DFT results

We ran DFT (r2SCAN) on Ba5MgIn4 [P4/mmm] and found that its average atomic basin volume of barium from Bader analysis is 32.3 Å^3, its average atomic basin volume of magnesium from Bader analysis is 45.9 Å^3 and its average atomic basin volume of indium from Bader analysis is 46.7 Å^3.
When Y$_2$NiAl$_4$Ge$_2$ [I4/mmm] is calculated with DFT (r2SCAN), the average atomic basin volume of yttrium from Bader analysis is 16.5 Å^3, the average atomic basin volume of nickel from Bader analysis is 30.6 Å^3, the average atomic basin volume of aluminum from Bader analysis is 9.7 Å^3 and the average atomic basin volume of germanium from Bader analysis is 31.2 Å^3.
We ran DFT (r2SCAN) on ZrMn$_2$Si$_2$ [I4/mmm] and found that its average atomic basin volume of zirconium from Bader analysis is 14.1 Å^3, its average atomic basin volume of manganese from Bader analysis is 12.2 Å^3 and its average atomic basin volume of silicon from Bader analysis is 17.0 Å^3.
We ran DFT (r2SCAN) on La$_5$Pd$_2$Ge$_2$ [Cmce] and found that its average atomic basin volume of lanthanum from Bader analysis is 24.6 Å^3, its average atomic basin volume of palladium from Bader analysis is 33.1 Å^3 and its average atomic basin volume of germanium from Bader analysis is 30.6 Å^3.